wurtzite GaN (#186), beryllium–fluorine complex (Be_Ga–Fᵢ), charge -1, spin 1/2, about Cs symmetry, nucleus: F with 1 Be at 1.54 Å, part of the defect, 2.05 Å from the atom with the most spin / r²SCAN on HSE06 geometries (remark: in a test radical the isotropic part was over 25% off the all-electron value) / isotropic ¹⁹F hyperfine coupling a: 538 MHz / axial ¹⁹F hyperfine coupling b (A∥ = a + 2b): 213 MHz
4H-SiC (P63mc), Mg on Si's site next to interstitial F, 4H polytype, charge 0, spin 1/2, on the quasi-cubic site of Si, about Cs symmetry, nucleus: F with 1 C at 1.44 Å and 1 Mg at 1.79 Å, part of the defect, 2.38 Å from the atom with the most spin / r²SCAN on HSE06 geometries (remark: in a test radical the isotropic part was over 25% off the all-electron value) / isotropic ¹⁹F hyperfine coupling a: 191 MHz / axial ¹⁹F hyperfine coupling b (A∥ = a + 2b): 28.5 MHz
monoclinic ZrO₂, fluorine–fluorine complex (F_O–F_O), charge +1, spin 1/2, on the O site with 3 Zr at a mean 2.09 Å and the O site with 3 Zr at a mean 2.09 Å, about C1 symmetry, nucleus: F with 3 Zr at 2.15 to 2.29 Å, part of the defect, 2.21 Å from the atom with the most spin / PBEsol on HSE06 geometries (remark: in a test radical the isotropic part was over 25% off the all-electron value) / isotropic ¹⁹F hyperfine coupling a: -1.65 MHz / axial ¹⁹F hyperfine coupling b (A∥ = a + 2b): 17.6 MHz
rutile GeO₂, fluorine–vacancy complex (F_O–V_O), charge 0, spin 1/2, about C2v symmetry, nucleus: F with 1 Ge at 1.82 Å, part of the defect, 2.18 Å from the atom with the most spin / PBEsol on HSE06 geometries (remark: in a test radical the isotropic part was over 25% off the all-electron value) / isotropic ¹⁹F hyperfine coupling a: -20.3 MHz / axial ¹⁹F hyperfine coupling b (A∥ = a + 2b): 60.3 MHz